DFT results

| compound | space group | method | result |
|---|---|---|---|
| Sc2NiPdGa4 | Amm2, no. 38 | DFT-r2SCAN | Ga 4s orbital occupancy per atom 1.1; occupied Ga 4s band center relative to the Fermi level -6.85 eV; Ga 4p orbital occupancy per atom 2.4; occupied Ga 4p band center relative to the Fermi level -3.19 eV |
| Ni6Pt5Ga | Immm, no. 71 | DFT-r2SCAN | Ga 4p orbital occupancy per atom 2.5; occupied Ga 4p band center relative to the Fermi level -4.52 eV |
| Tl3Bi3NpS8 | R-3m, no. 166 | r2SCAN+rVV10 | Tl 6s orbital occupancy per atom 1.9; mean energy of the filled thallium 6s states measured from the valence band edge -4.31 eV; Tl 6p orbital occupancy per atom 0.9; Bi 6s orbital occupancy per atom 2.0; mean energy of the filled bismuth 6s states measured from the valence band edge -10.02 eV; Bi 6p orbital occupancy per atom 2.1 |
| delta-Ti3Hg | - | DFT-r2SCAN | Ti 3d orbital occupancy per atom 3.0; occupied Ti 3d band center relative to the Fermi level -1.23 eV; Hg 5d orbital occupancy per atom 9.8; occupied Hg 5d band center relative to the Fermi level -7.76 eV |
| LaNiCu2 | Cmcm | DFT-r2SCAN | La 5d orbital occupancy per atom 2.5; occupied La 5d band center relative to the Fermi level -2.52 eV; La 4f orbital occupancy per atom 0.2; occupied La 4f band center relative to the Fermi level -1.97 eV; Ni 3d orbital occupancy per atom 8.9; occupied Ni 3d band center relative to the Fermi level -1.76 eV |
| Sc3Ni2Ga9 | Immm, no. 71 | DFT-r2SCAN | Sc 3d orbital occupancy per atom 1.9; occupied Sc 3d band center relative to the Fermi level -2.03 eV; Ni 3d orbital occupancy per atom 8.9; occupied Ni 3d band center relative to the Fermi level -2.14 eV; Ga 4s orbital occupancy per atom 1.0; occupied Ga 4s band center relative to the Fermi level -7.35 eV |
| FePd5P | P4/mmm, no. 123 | DFT-r2SCAN | Fe 3d orbital occupancy per atom 6.3; occupied Fe 3d band center relative to the Fermi level -4.12 eV; Pd 4d orbital occupancy per atom 9.2; occupied Pd 4d band center relative to the Fermi level -3.31 eV; P 3p orbital occupancy per atom 3.5; occupied P 3p band center relative to the Fermi level -5.46 eV |
| La3RhAg | Pnma | DFT-r2SCAN | Ag 4d orbital occupancy per atom 9.7; occupied Ag 4d band center relative to the Fermi level -5.08 eV |
| Yb4Ge3O9F6 | Cmcm, no. 63 | DFT-r2SCAN | Ge 4p orbital occupancy per atom 1.0; mean energy of the filled germanium 4p states measured from the valence band edge -4.09 eV; O 2p orbital occupancy per atom 5.0; mean energy of the filled oxygen 2p states measured from the valence band edge -2.28 eV; F 2p orbital occupancy per atom 5.6; mean energy of the filled fluorine 2p states measured from the valence band edge -3.53 eV |
| UO2(IO3)2 | P21/c | DFT-r2SCAN | O 2p orbital occupancy per atom 4.7; mean energy of the filled oxygen 2p states measured from the valence band edge -2.12 eV |
| Na2LiPdF6 | P2_1/c, no. 14 | DFT-r2SCAN | Pd 4d orbital occupancy per atom 7.9; mean energy of the filled palladium 4d states measured from the valence band edge -3.27 eV; F 2p orbital occupancy per atom 5.7; mean energy of the filled fluorine 2p states measured from the valence band edge -3.84 eV |
| TiGaAl | I4_1/amd, no. 141 | DFT-r2SCAN | Ti 3d orbital occupancy per atom 3.1; occupied Ti 3d band center relative to the Fermi level -1.79 eV; Ga 4s orbital occupancy per atom 1.1; occupied Ga 4s band center relative to the Fermi level -6.86 eV; Ga 4p orbital occupancy per atom 2.2; occupied Ga 4p band center relative to the Fermi level -4.06 eV |
| Cs2NaCrCl6 | Fm-3m, no. 225 | r2SCAN+U+rVV10 | Cs 5p orbital occupancy per atom 6.0; mean energy of the filled cesium 5p states measured from the valence band edge -5.73 eV; Cr 3d orbital occupancy per atom 4.4; mean energy of the filled chromium 3d states measured from the valence band edge -1.85 eV; Cl 3p orbital occupancy per atom 5.6; mean energy of the filled chlorine 3p states measured from the valence band edge -1.33 eV |
| CePaCo2P2 | P-3m1, no. 164 | DFT-r2SCAN | Ce 5d orbital occupancy per atom 2.4; occupied Ce 5d band center relative to the Fermi level -2.74 eV; Ce 4f orbital occupancy per atom 1.1; occupied Ce 4f band center relative to the Fermi level -0.66 eV; Pa 6d orbital occupancy per atom 3.3; Pa 5f orbital occupancy per atom 1.7 |
| RbAsP2O8 | P-3, no. 147 | DFT-r2SCAN | P 3p orbital occupancy per atom 1.1; mean energy of the filled phosphorus 3p states measured from the valence band edge -5.27 eV; O 2p orbital occupancy per atom 5.0; mean energy of the filled oxygen 2p states measured from the valence band edge -2.83 eV |
| Hf2Ti3Sb2 | C2/m, no. 12 | DFT-r2SCAN | Sb 5p orbital occupancy per atom 3.7; occupied Sb 5p band center relative to the Fermi level -3.83 eV |
| ZrNiCuGa | F-43m, no. 216 | DFT-r2SCAN | Ga 4s orbital occupancy per atom 1.2; occupied Ga 4s band center relative to the Fermi level -7.30 eV; Ga 4p orbital occupancy per atom 2.7; occupied Ga 4p band center relative to the Fermi level -3.20 eV |
| NaTl2PbBr5 | Cmc21 | r2SCAN+rVV10 | Tl 6s orbital occupancy per atom 2.0; mean energy of the filled thallium 6s states measured from the valence band edge -3.47 eV; Tl 6p orbital occupancy per atom 0.8; Pb 6s orbital occupancy per atom 2.0; mean energy of the filled lead 6s states measured from the valence band edge -6.59 eV; Pb 6p orbital occupancy per atom 1.4 |
| CmNi2Pt3 | P6/mmm, no. 191 | DFT-r2SCAN | Pt 5d orbital occupancy per atom 8.9; occupied Pt 5d band center relative to the Fermi level -3.78 eV |
| YCo2GeP | I4mm, no. 107 | DFT-r2SCAN | Ge 4p orbital occupancy per atom 3.0; occupied Ge 4p band center relative to the Fermi level -3.82 eV; P 3p orbital occupancy per atom 3.7; occupied P 3p band center relative to the Fermi level -4.92 eV |
| TlCuNpS3 | Cmcm, no. 63 | DFT-r2SCAN | Tl 6s orbital occupancy per atom 1.9; mean energy of the filled thallium 6s states measured from the valence band edge -4.39 eV; Tl 6p orbital occupancy per atom 0.8; Cu 3d orbital occupancy per atom 9.7; mean energy of the filled copper 3d states measured from the valence band edge -2.00 eV; Np 6d orbital occupancy per atom 2.4 |
| Rb3La2BiSe6 | C2/m, no. 12 | r2SCAN+rVV10 | Rb 4p orbital occupancy per atom 6.0; mean energy of the filled rubidium 4p states measured from the valence band edge -10.16 eV; La 5d orbital occupancy per atom 1.7; La 4f orbital occupancy per atom 0.2; mean energy of the filled lanthanum 4f states measured from the valence band edge -0.56 eV; Bi 6s orbital occupancy per atom 2.0 |
| Sc5MnCo6 | Immm, no. 71 | DFT-r2SCAN | Sc 3d orbital occupancy per atom 2.0; occupied Sc 3d band center relative to the Fermi level -1.68 eV; Mn 3d orbital occupancy per atom 5.7; occupied Mn 3d band center relative to the Fermi level -2.15 eV; Co 3d orbital occupancy per atom 7.9; occupied Co 3d band center relative to the Fermi level -1.48 eV |
| MoO(PO4) | P-1, no. 2 | r2SCAN+U | Mo 4d orbital occupancy per atom 3.5; mean energy of the filled molybdenum 4d states measured from the valence band edge -4.90 eV; P 3p orbital occupancy per atom 1.0; mean energy of the filled phosphorus 3p states measured from the valence band edge -6.35 eV; O 2p orbital occupancy per atom 4.9; mean energy of the filled oxygen 2p states measured from the valence band edge -4.10 eV |